DFT results

At the r2SCAN+U shifted to the HSE06 gap level, YBi2FeO6 (space group R3, rhombohedral) shows an ordinary index no at 589 nm (E ⊥ c) of 2.42 and an index of refraction for c-polarized light (589 nm) of 2.33.
At the DFT-r2SCAN level, Rh4AuIn5 (space group P4/mmm, tetragonal) shows a R(450 nm) of 45 %, a R(550 nm) of 51 %, a R(633 nm) of 53 % and a R(650 nm) of 53 %.
At the DFT-r2SCAN level, VCo5Ga2 (space group I4/mmm, tetragonal) shows an average interband ε₂ between 800 and 2500 nm of 34.
According to DFT-r2SCAN, Zr3IrGa5 (space group P-62m, hexagonal) has a Ga 4p orbital occupancy per atom of 2.3 and a barycentre of the filled part of the Ga 4p band referenced to the Fermi energy of -3.82 eV.